DFT results

We ran RS-DDH on Al2GaInN4 [R-3m] (+1% biaxial strain in the (0001) plane) and found that its computed band gap is 3.27 eV.